DFT results

Within r2SCAN+rVV10, the reaction SiH3(NiPr2) → SiH3* + NiPr2* (dissociative adsorption) on W(110)-(2×1)-O surface (0.5 ML, threefold hollow sites) (surface supercell of 1.13 nm²) is found to have a Bader charge of the reacting W atom at the transition state of 0.61 e, a Bader charge of the reacting O atom at the transition state of -1.43 e, a Bader charge of the reacting Si atom at the transition state of 2.88 e and a Bader charge of the reacting N atom at the transition state of -1.14 e.